Computed values

formula, symmetry, functional, remark, energy of mixing from BaRuO4 and MgRuO4 in the I41/a structure [meV/atom]
barium magnesium ruthenium oxide (BaMgRu2O8), #82, AM05, doubtful: it includes the strain energy of another functional's geometry, 85.80